Task: estimate the PBE result for hafnium replacing zirconium (Hf_Zr) in C2WZr (P-6m2) (doped with 11.1% hafnium).
Answer: density of states within about 0.4 eV of the Fermi energy 0.569 states/eV per atom

Task: estimate the PBEsol+SOC result for As4MgSi2Zn (I-4).
Answer: orientationally averaged effective hole mass (harmonic average) 0.169 m₀

Q: What does PBEsol give for the (0001) surface of lutetium fluoride (P-3c1) (6.8 Å thick film)?
A: The ionization potential is 8.83 eV.

Task: estimate the LDA result for the (010) surface of PdAuSn8 (C222) (17.4 Å film) (remark: doubtful).
Answer: density of states within about 0.2 eV of the Fermi energy 0.454 states/eV per atom

Task: estimate the r2SCAN result for the (11-20) surface of rhombohedral Al4C3 (R-3m) (8.3 Å film).
Answer: electron affinity (EA) 3.65 eV

Q: What does PBE give for the (010) surface of AlAsPTl (Pm) (6.2 Å thick film)?
A: The avg. NN distance rNN is 2.459 Å, the geometric slab thickness excluding atomic radii is 4.691 Å and the separation of the closest pair of atoms is 2.336 Å.

Task: estimate the r2SCAN result for Li2NbO6Ta (R-3).
Answer: orientationally averaged effective hole mass (harmonic average) 1.723 m₀

Task: estimate the WC result for a (11-20) film of Zr (about 8 Å thick).
Answer: vacuum work function 2.49 eV

Task: estimate the PBE result for ordered Hf0.8Zr0.2C (R-3m).
Answer: density of states within about 0.4 eV of the Fermi energy 0.147 states/eV per atom

Q: What does PBE give for the (001) surface of KNaTe (Pnma) (9.4 Å thick film)?
A: The electron affinity (EA) is 1.69 eV.

Q: What does PBEsol give for CNNbV (P3m1) (remark: doubtful: it includes the strain energy of another functional's geometry)?
A: The E_form is -0.87 eV per atom.

Q: What does PBEsol give for Cr5Si2V (P-4m2)?
A: The density of states within about 0.4 eV of the Fermi energy is 0.630 states/eV per atom and the enthalpy of mixing ΔH_mix from the Pm-3n end members V3Si and Cr3Si is -26.99 meV/atom.

Task: estimate the PET-MAD-S 1.6+D3(BJ) (machine-learned potential) result for hafnium replacing tantalum (Hf_Ta) in trirutile-type magnesium tantalate (1 in every 8 substituted).
Answer: substitution energy 0.29 eV

Q: What does PBE+D3(BJ) give for a neutral barium interstitial (Ba_i) in PbFCl-type BaClF (cell size N_atoms = 24)?
A: The computed largest Eg near the Fermi energy is 4.442 eV and the computed energy of the lowest unoccupied state relative to the highest occupied state is 0.203 eV.

Q: What does PBEsol give for a (111)-oriented slab of nickel diarsenide (thickness ~10 Å, Bi replacing the outermost As atoms)?
A: The vacuum work function is 4.03 eV.

Q: What does PBEsol+U give for the (001) surface of K2NiF4-type CrO4Sr2 (18.8 Å thick film)?
A: The density of states within about 0.2 eV of the Fermi energy is 0.441 states/eV per atom, the spin polarization around the Fermi energy is 99.99 % and the maximum local spin moment is 2.131 Bohr magnetons.

Q: What does PBEsol give for a neutral iron-on-silicon antisite (Fe_Si) in full-Heusler Co2FeSi (32-atom simulation cell, with respect to the elemental phases)?
A: The formation energy is 1.34 eV.

Task: estimate the PBEsol result for the (100) surface of PtNiGe2 (Pmn21) (3.6 Å film).
Answer: density of states within about 0.4 eV of the Fermi energy 0.489 states/eV per atom

Task: estimate the LAK result for a neutral Nb vacancy in Nb2VCN2 (I4/mmm) (30-atom cell).
Answer: density of states within about 0.4 eV of the Fermi energy 0.388 states/eV per atom

Q: What does SevenNet-l3i5+D3(BJ) (machine-learned potential) give for Pb3SnO4 (Pm)?
A: The E_form is -1.21 eV per atom.

Q: What does PBE+D3(BJ) give for a two-dimensional (2D) nanosheet of ordered In0.5Ga0.5Se (R3m) (number of layers: 2) (remark: doubtful)?
A: The electron affinity (EA) is 4.36 eV.

Q: What does LDA give for the (010) surface of cadmium stannate (Pbam) (5.0 Å thick film) (remark: doubtful: it includes the strain energy of another functional's geometry)?
A: The surface energy is 1.10 J m-2.

Q: What does PBE give for the (10-10) surface of NiAs-type VP (P63/mmc) (5.4 Å film)?
A: The surface energy is 1.58 J m-2.

Task: estimate the SevenNet-0 (machine-learned potential) result for Pt2SSeTe2 (P3m1) (remark: doubtful: it includes the strain energy of another functional's geometry).
Answer: enthalpy of mixing ΔH_mix from the P3m1 end members Pt2SSe3 and Pt2STe3 19.66 meV/atom